HSE06 predicts that the F$_\text{N}$–Cd$_\text{Ga}$ complex in gallium(III) nitride (charge 0, spin 1/2, about C1 symmetry, nucleus: Cd with 3 N at 2.15 to 2.18 Å and 1 F at 2.36 Å, part of the defect, 3.13 Å from the atom with the most spin) (remark: this charge is never the stable one; the isotropic part lacks core polarization) has a principal ¹¹¹Cd hyperfine value (smallest in size) of -563 MHz, a principal ¹¹¹Cd hyperfine value (middle in size) of -567 MHz and a principal ¹¹¹Cd hyperfine value (largest in size) of -672 MHz.